a-Si2N2O whose surface holds 1.7 NH2, 3.4 OH and 3.4 NH per nm², O atom (in O2; bonded to O, and to Si of the surface) of reacted O3 (split into O2 (on Si) and H2NO (with NH2 from the slab, with no bond to the surface)), θ = 0.85 nm⁻² / r²SCAN ΔSCF on r²SCAN+rVV10 geometries (remark: its lab check passed, but had no case like this; one small patch, and a learned potential made the glass; the surface is metastable, as it has a lower form; other products may be lower) / O 1s core ionization energy (relative to the vacuum level of the surface with no adsorbate, calibrated using one experimental peak): 538.03 eV / O 1s relative binding energy (substrate line set to zero): 1.68 eV / initial-state O 1s chemical shift referenced to the substrate signal: 1.71 eV / core-hole screening contribution to the O 1s BE shift relative to the substrate signal: -0.03 eV